orthorhombic Y2CoGe (space group Amm2, No. 38) was studied in r2SCAN, where its unsigned quadrupole coupling constant (QCC) of Ge equals 4.24 MHz and its frequency of the uppermost Ge NQR line equals 0.705 MHz. tetragonal ThNAt (space group P4/nmm, No. 129) was studied in r²SCAN+rVV10, where its unsigned quadrupole coupling constant (QCC) of N equals 0.342 MHz, its frequency of the uppermost N NQR line equals 0.256 MHz, its Vzz(At) equals -3.50 ×10²¹ V/m² and its ηQ(At) equals 0.00. ScHfZrAl (space group Pmmm) was studied in r2SCAN, where its unsigned quadrupole coupling constant (QCC) of Hf equals 475 MHz, its frequency of the uppermost Hf NQR line equals 101 MHz, its Vzz(Zr) equals -3.57 ×10²¹ V/m², its ηQ(Zr) equals 0.65, its unsigned quadrupole coupling constant (QCC) of Zr equals 15.2 MHz and its frequency of the uppermost Zr NQR line equals 4.26 MHz. Within r²SCAN+rVV10, orthorhombic ordered Mg0.5Zn0.5Se (space group Pna2_1, No. 33) is found to have an unsigned quadrupole coupling constant (QCC) of Zn of 0.370 MHz and a frequency of the uppermost Zn NQR line of 0.107 MHz. monoclinic Ta2V3B2 (space group C2/m, No. 12) was studied in r2SCAN, where its unsigned quadrupole coupling constant (QCC) of B equals 0.277 MHz and its frequency of the uppermost B NQR line equals 0.141 MHz. Within r2SCAN, hexagonal SrCaGa2Si2 (space group P6_3/mmc, No. 194) is found to have an unsigned quadrupole coupling constant (QCC) of Ca of 1.23 MHz, a frequency of the uppermost Ca NQR line of 0.263 MHz, a Vzz(Ga) of 3.57 ×10²¹ V/m², a ηQ(Ga) of 0.00, an unsigned quadrupole coupling constant (QCC) of Ga of 14.8 MHz and a frequency of the uppermost Ga NQR line of 7.39 MHz. Hf3V2Ge3 (space group P63/mcm) was studied in r2SCAN, where its unsigned quadrupole coupling constant (QCC) of V equals 1.41 MHz, its frequency of the uppermost V NQR line equals 0.302 MHz, its Vzz(Ge) equals 6.78 ×10²¹ V/m², its ηQ(Ge) equals 0.34, its unsigned quadrupole coupling constant (QCC) of Ge equals 32.2 MHz and its frequency of the uppermost Ge NQR line equals 5.31 MHz. Within r2SCAN, rhombohedral Cs2URu3O12 (space group R-3m, No. 166) is found to have an unsigned quadrupole coupling constant (QCC) of Ru of 89.9 MHz and a frequency of the uppermost Ru NQR line of 25.9 MHz. Within r2SCAN, tetragonal RbCu4Se3 (space group P4/mmm, No. 123) is found to have an unsigned quadrupole coupling constant (QCC) of Cu of 18.2 MHz and a frequency of the uppermost Cu NQR line of 9.12 MHz. hexagonal Mg2CuAl3 (space group P6_3/mmc, No. 194) was studied in r2SCAN, where its unsigned quadrupole coupling constant (QCC) of Cu equals 8.04 MHz, its frequency of the uppermost Cu NQR line equals 4.02 MHz, its Vzz(Al) equals 0.82 ×10²¹ V/m², its ηQ(Al) equals 0.09, its unsigned quadrupole coupling constant (QCC) of Al equals 2.89 MHz and its frequency of the uppermost Al NQR line equals 0.866 MHz. Within r2SCAN, trigonal Ba3LaSb2O9 (space group P-3m1, No. 164) is found to have an unsigned quadrupole coupling constant (QCC) of Sb of 83.3 MHz and a frequency of the uppermost Sb NQR line of 25.0 MHz. Within r2SCAN, rhombohedral Ca2Pd2Zn15 (space group R-3m, No. 166) is found to have an unsigned quadrupole coupling constant (QCC) of Pd of 26.4 MHz and a frequency of the uppermost Pd NQR line of 7.91 MHz.